DFT results

crystal & space group & system & method & remark & result & lab value \\
\hline
MgAgF4 & P21/c & point defect Mg_Ag^0, supercell size: 24 atoms & hybrid DFT (HSE06) & - & density of states N(E) averaged over approximately EF ± 0.4 eV 0.169 states/eV per atom & - \\
Hf2RhAu3 & P4mm & - & DFT (PBEsol) & - & density of states N(E) averaged over approximately EF ± 0.4 eV 0.447 states/eV per atom & - \\
NbVMo2B4 & Amm2 & point defect Ga_B (site 1 of 3), sublattice concentration 1/12 & hybrid DFT (HSE06) & - & density of states N(E) averaged over approximately EF ± 0.4 eV 0.340 states/eV per atom & - \\
Nb4B2SnS & P-6m2 & point defect B_S^0, supercell size: 32 atoms & DFT (PBEsol) & doubtful: the average over energy may be far from the value at the Fermi level itself, and can even change the other way & density of states N(E) averaged over approximately EF ± 0.4 eV 0.396 states/eV per atom & - \\
Ti6TaAlC4 & P-6m2 & - & HSE12s & - & density of states N(E) averaged over approximately EF ± 0.4 eV 0.383 states/eV per atom & - \\
Ir8Ni3 & C2/m & - & optB88-vdW & - & density of states N(E) averaged over approximately EF ± 0.4 eV 1.209 states/eV per atom & - \\
TiTa2Ru5Al2 & P4/mmm & Fe substituting for Ru (next to 8 Al), 20% Fe & hybrid DFT (HSE06) & - & density of states N(E) averaged over approximately EF ± 0.4 eV 0.187 states/eV per atom & - \\
Y2Pt3CuGe4 & P-4m2 & point defect V_Pt^0 (4-fold site), supercell size: 30 atoms & optB88-vdW & - & density of states N(E) averaged over approximately EF ± 0.4 eV 0.434 states/eV per atom & - \\
Sc8As4S3 & C2/m & point defect Zr_Sc (next to 2 As and 3 S), sublattice concentration 1/16 & DFT (PBEsol) & - & density of states N(E) averaged over approximately EF ± 0.4 eV 0.408 states/eV per atom & - \\
Ca2MgAu3Al4 & C222 & point defect Ge_Al (site 3 of 3), sublattice concentration 1/12 & BEEF-vdW & - & density of states N(E) averaged over approximately EF ± 0.4 eV 0.487 states/eV per atom & - \\
L12 FePt3 & Pm-3m & - & r2SCAN-L & not the ground state & density of states N(E) averaged over approximately EF ± 0.4 eV 0.973 states/eV per atom; degree of spin polarisation around EF -38.50 %; largest local spin magnetic moment μ_spin 3.271 μ_B & ordered moment 3.3 μB (for Fe) \\
Nb2CN & P-6m2 & point defect As_N (site 2 of 2), sublattice concentration 1/12 & DFT (r2SCAN) & - & density of states N(E) averaged over approximately EF ± 0.4 eV 0.488 states/eV per atom & - \\
IrCo6Ni & P-6m2 & neutral Co vacancy (site 2 of 2), 24-atom cell & r2SCAN+rVV10 & - & density of states N(E) averaged over approximately EF ± 0.4 eV 0.828 states/eV per atom; degree of spin polarisation around EF -58.39 %; cell spin magnetic moment 35.44 μ_B; largest local spin magnetic moment μ_spin 1.989 μ_B & - \\
SrHf14Si9 & Cm & close dopant pair & DFT (PBEsol) & - & density of states N(E) averaged over approximately EF ± 0.4 eV 0.523 states/eV per atom & - \\
Fe5CoPt4 & Pmmm & - & DFT (PBEsol) & - & density of states N(E) averaged over approximately EF ± 0.4 eV 0.927 states/eV per atom; degree of spin polarisation around EF -30.01 %; largest local spin magnetic moment μ_spin 2.888 μ_B & - \\
SrRu2SiP & I4mm & - & DFT (r2SCAN) & - & density of states N(E) averaged over approximately EF ± 0.4 eV 0.418 states/eV per atom & - \\
Pt3Cu5 & Cmmm & point defect Cd_Cu (site 1 of 3), sublattice concentration 1/20 & DFT (LDA) & - & density of states N(E) averaged over approximately EF ± 0.4 eV 0.653 states/eV per atom & - \\
Au3In3Sn & R-3 & - & hybrid DFT (HSE06) & - & density of states N(E) averaged over approximately EF ± 0.4 eV 0.343 states/eV per atom & - \\
LaYPd5Ga2 & P4/mmm & point defect Si_Ga, sublattice concentration 1/8 & hybrid DFT (HSE06) & - & density of states N(E) averaged over approximately EF ± 0.4 eV 0.385 states/eV per atom & - \\
ScRhGaAl4 & P4/mmm & point defect In_Al, sublattice concentration 1/16 & DFT (PBEsol) & - & density of states N(E) averaged over approximately EF ± 0.4 eV 0.294 states/eV per atom & - \\
Mn4CrO8 & C2/m & point defect Ni_Mn (site 2 of 3), sublattice concentration 1/8 & DFT (PBEsol) & not the ground state & density of states N(E) averaged over approximately EF ± 0.4 eV 0.444 states/eV per atom; degree of spin polarisation around EF -9.91 %; cell spin magnetic moment 30.65 μ_B; largest local spin magnetic moment μ_spin 3.723 μ_B & - \\
ordered Hf1.5Ti0.5CS & P3m1 & point defect N_C (next to 3 Hf and 3 Ti), sublattice concentration 1/8 & rev-vdW-DF2 & - & density of states N(E) averaged over approximately EF ± 0.4 eV 0.267 states/eV per atom & - \\
NiAl3 & Pmmm & - & optB88-vdW & - & density of states N(E) averaged over approximately EF ± 0.4 eV 0.410 states/eV per atom & - \\
MgCo6GaC2 & Fm-3m & point defect V_C^0, supercell size: 40 atoms & DFT (PBEsol) & - & density of states N(E) averaged over approximately EF ± 0.4 eV 0.970 states/eV per atom; degree of spin polarisation around EF -24.70 %; cell spin magnetic moment 7.651 μ_B; largest local spin magnetic moment μ_spin 0.419 μ_B & - \\
RaAs3 & C2/m & point defect K_Ra, sublattice concentration 1/8 & hybrid DFT (HSE06) & - & density of states N(E) averaged over approximately EF ± 0.4 eV 0.101 states/eV per atom & - \\
Pb4Sb2O & I4mm & - & DFT (PBEsol) & - & density of states N(E) averaged over approximately EF ± 0.4 eV 0.240 states/eV per atom & - \\
Y2Pd2In & P4/mbm & point defect Cd_Pd, sublattice concentration 1/12 & hybrid DFT (HSE06) & - & density of states N(E) averaged over approximately EF ± 0.4 eV 0.465 states/eV per atom & - \\
LaYAl2 & P4/mmm & - & HSE12 & - & density of states N(E) averaged over approximately EF ± 0.4 eV 0.308 states/eV per atom & - \\
CeCuOS & P4/nmm & - & DFT (r2SCAN) & - & density of states N(E) averaged over approximately EF ± 0.4 eV 0.695 states/eV per atom; degree of spin polarisation around EF 97.77 %; largest local spin magnetic moment μ_spin 0.942 μ_B & - \\
VPt4 & C2/m & point defect W_V, sublattice concentration 1/6 & hybrid DFT (HSE06) & - & density of states N(E) averaged over approximately EF ± 0.4 eV 0.783 states/eV per atom & - \\
Zr3IrGa5 & P31m & - & DFT (PBEsol) & - & density of states N(E) averaged over approximately EF ± 0.4 eV 0.432 states/eV per atom & - \\
A15 Ta3Au & Pm-3n & Pt substituting for Ta, 1 in 24 & OFR2 & - & density of states N(E) averaged over approximately EF ± 0.4 eV 0.974 states/eV per atom & - \\